Calculated properties

Calculations on ZrAuGa2 (space group P4/mmm) with PBEsol yield a volume per atom of 17 Å^3/atom.